Calculated properties

Formula	Symmetry	System	Theory	Theoretical bandgap [eV]
BiYNa2Se4	P2/m	lattice fixed to that of Na2AcBiSe4	SOGGA11	1.76
Mo3AlGa2Sb3	Fmm2	-2.4% biaxial strain in the (100) plane, other dimensions held	HISS	0.00